Calculated properties

InGaZnO₄ in the amorphous state, Zn atom (bonded to 4 O; 2.91 Å from the defect) at interstitial H (charge +1; as a hydroxyl; nearest metals Zn at 2.5 Å, Ga at 2.5 Å, In at 2.6 Å, Zn at 2.6 Å and In at 2.9 Å) | r2SCAN (remark: such values missed their lab check; a learned potential made the glass; includes a lasting rearrangement of the glass) | ⁶⁷Zn quadrupolar coupling constant C_Q: 21.3 MHz | electric field gradient asymmetry parameter: 0.31